| Formula | Space group | Case | Theory | Workfunction [eV] |
|---|---|---|---|---|
| V5Cr4Ni | P4/mmm | (101) surface, 5.7 Å film | DFT-LDA | 3.83 |